| Formula | System | Functional | Remark | Result |
|---|---|---|---|---|
| interstitial H at the In0.5Al0.5P/In0.5Ga0.5P(001) interface | impurity sheet density 1.55×10¹⁴ cm⁻² | r²SCAN | - | segregation energy E_seg from the In0.5Ga0.5P interior 0.02 eV; segregation energy E_seg from the In0.5Al0.5P interior -0.08 eV; partition energy in In0.5Al0.5P relative to In0.5Ga0.5P 0.10 eV; shift in band alignment of In0.5Al0.5P with respect to In0.5Ga0.5P -0.02 eV |
| MoSi2(110)/Si(111) contact with Sb dopant atoms on interfacial Si sites | impurity sheet density 1.95×10¹⁴ cm⁻² | r²SCAN | the contact is strongly strained; an idealized interface; this method failed its lab check | interface segregation energy E_seg with respect to bulk Si -0.88 eV; segregation energy E_seg from the MoSi2 interior -2.47 eV; dopant energy difference (MoSi2 interior minus Si interior) 1.59 eV |
| interfacial O occupying the P site at the Au(001)/InP(001) contact | impurity sheet density 1.43×10¹⁴ cm⁻² | HSE | an idealized interface; the same calculation in r2SCAN failed its lab check on Si and Ge | segregation energy E_seg from the InP interior -0.69 eV; ΔφBn, doped minus clean interface -0.21 eV |
| N_Ge or N_Si substitutional defect at the NiSi0.5Ge0.5(10-1)/Si0.5Ge0.5(111) interface | impurity sheet density 1.88×10¹⁴ cm⁻² | HSE | another sort of site lies lower; a nearly equal site gives another shift; an idealized interface; the same calculation in r2SCAN failed its lab check | segregation energy E_seg from the Si0.5Ge0.5 interior -1.79 eV; segregation energy E_seg from the NiSi0.5Ge0.5 interior -3.31 eV; partition energy in NiSi0.5Ge0.5 relative to Si0.5Ge0.5 1.51 eV |
| TiSi(001)/Si(111) contact with N dopant atoms on interfacial Si sites | impurity sheet density 1.95×10¹⁴ cm⁻² | HSE | another sort of site lies lower; the contact is strongly strained; a lone dopant may differ; an idealized interface; the same calculation in r2SCAN failed its lab check | interface segregation energy E_seg with respect to bulk Si -1.71 eV; segregation energy E_seg from the TiSi interior -1.23 eV; dopant energy difference (TiSi interior minus Si interior) -0.48 eV |
| interstitial H at the In0.25Ga0.75N/GaN(0001) interface | impurity sheet density 2.85×10¹⁴ cm⁻² | HSE | - | segregation energy E_seg from the GaN interior -0.58 eV; segregation energy E_seg from the In0.25Ga0.75N interior -0.04 eV; partition energy in In0.25Ga0.75N relative to GaN -0.54 eV |
| Te in place of Si at the interface of SiO2 on Si(111), abrupt model | 0.49×10¹⁴ per cm² | r²SCAN | another sort of site lies lower; an idealized interface; this method failed its lab check | interface segregation energy E_seg with respect to bulk Si -0.07 eV; upward shift of the SiO2 band edges relative to silicon caused by the dopant -0.50 eV |
| scandium sitting on aluminum or gallium sites where the Al0.5Ga0.5As layer meets the underlying GaAs(001) | impurity sheet density 0.78×10¹⁴ cm⁻² | r²SCAN | - | segregation energy E_seg from the GaAs interior -0.10 eV; segregation energy E_seg from the Al0.5Ga0.5As interior 0.04 eV; shift in band alignment of Al0.5Ga0.5As with respect to GaAs 0.01 eV |
| substitutional Zn on the Ga site at the HfN(111)/GaN(0001) interface | impurity sheet density 2.85×10¹⁴ cm⁻² | r²SCAN | another sort of site lies lower; the reference site may not be converged; a lone dopant may differ; an idealized interface; this method failed its lab check on Si and Ge | segregation energy E_seg from the GaN interior -1.15 eV |
| Pt in place of Co at the interface of CoSi2(111) on Si(111), type B | 1.95×10¹⁴ per cm² | r²SCAN | the contact is strongly strained; an idealized interface; this method failed its lab check | segregation energy E_seg from the CoSi2 interior 0.47 eV |
| Sb in place of Ge at the interface of Y3Ge5(0001) on Ge(111) | 1.2×10¹⁴ per cm² | r²SCAN | an idealized interface; this method failed its lab check | interface segregation energy E_seg with respect to bulk Ge -0.83 eV; segregation energy E_seg from the Y3Ge5 interior 0.04 eV; dopant energy difference (Y3Ge5 interior minus Ge interior) -0.87 eV |
| platinum atom replacing gold at the interface between Au(001) and the GaAs(001) substrate | impurity sheet density 1.56×10¹⁴ cm⁻² | r²SCAN | an idealized interface; this method failed its lab check on Si and Ge | interface segregation energy E_seg with respect to bulk Au -0.34 eV; ΔφBn, doped minus clean interface 0.03 eV |